First-principles data

| compound | case | method | remark | thermodynamic threshold energy at 0 K [eV] |
|---|---|---|---|---|
| the gas-phase ion-pair formation e⁻ + SiMe2Ph → SiMe2⁺ + Ph⁻ + e⁻ | - | CCSD(T)//ωB97X-D3(BJ) | not checked against measurements | 9.92 |
| gas-phase dissociative ionization e⁻ + B(iPr)3 → B(iPr)2⁺ + iPr + 2 e⁻ | - | PBE0-D3(BJ)//ωB97X-D3(BJ) | not checked against measurements | 9.60 |
| the gas-phase dissociative electron attachment e⁻ + RhCp(PH3) → Rh(PH3) + Cp⁻ | - | CCSD(T)//ωB97X-D3(BJ) | not checked against measurements; a ground state's spin is unsure | 1.30 |
| gas-phase ion-pair formation e⁻ + MoCl(NCMe)2 → MoCl(NCMe)⁻ (rearranged) + MeCN⁺ + e⁻ | NCMe: acetonitrile | r2SCAN-D4//ωB97X-D3(BJ) | not checked against measurements | 12.27 |
| the gas-phase dissociative electron attachment e⁻ + LaCl3(thf) → LaCl2(thf) + Cl⁻ | thf: tetrahydrofuran | r2SCAN-D4//ωB97X-D3(BJ) | not checked against measurements | 1.97 |
| the gas-phase dissociative electron attachment e⁻ + BCl2(hfac) → BCl(hfac) + Cl⁻ | hfac: hexafluoroacetylacetonato | PBE0-D3(BJ)//ωB97X-D3(BJ) | not checked against measurements | -0.98 |
| gas-phase dissociative electron attachment e⁻ + SbCl2(OSiMe3) → SbCl2 + OSiMe3⁻ | - | ωB97M-V//ωB97X-D3(BJ) | not checked against measurements | 0.94 |
| the gas-phase dissociative electron attachment e⁻ + SeCl(NiPr2) → SeCl + NiPr2⁻ | - | B2GP-PLYP-D3(BJ)//ωB97X-D3(BJ) | not checked against measurements | 1.64 |
| gas-phase dissociative ionization e⁻ + AlCl2(SMe) → AlCl2 + SMe⁺ (rearranged) + 2 e⁻ | - | B2GP-PLYP-D3(BJ)//ωB97X-D3(BJ) | not checked against measurements | 11.65 |
| gas-phase dissociative ionization e⁻ + GeCl3(OEt) → GeCl3 + OEt⁺ (rearranged) + 2 e⁻ | - | CCSD(T)//ωB97X-D3(BJ) | not checked against measurements | 10.16 |
| gas-phase dissociative ionization e⁻ + MnCp(CO)2(PH3) → MnCp(CO)2⁺ + PH3 + 2 e⁻ | - | PBE0-D3(BJ)//ωB97X-D3(BJ) | not checked against measurements; the double hybrid and the other functionals disagree; a ground state's spin is unsure | 8.19 |
| the gas-phase ion-pair formation e⁻ + VO(OEt)3 → VO(OEt)2⁻ + OEt⁺ (rearranged) + e⁻ | - | ωB97M-V//ωB97X-D3(BJ) | not checked against measurements | 8.36 |